When an O atom (bonded to 3 In and 1 Zn; 2.61 Å from the defect) at an O vacancy (charge 0; the missing O was bonded to 2 In and 1 Ga; nearest metals In at 1.5 Å, Ga at 1.7 Å, In at 2.5 Å, Zn at 3.2 Å and In at 3.5 Å) in a-InGaZnO4 at a low density of 5.53 g/cm³ is calculated with DFT-r2SCAN (remark: not checked against measurements; a learned potential made the glass; with the core hole its sign may differ), the O 1s binding energy shift in the initial-state approximation, relative to the O mean in the pristine film is 0.07 eV and the defect-induced initial-state shift in the O 1s binding energy of the same atom is 0.12 eV.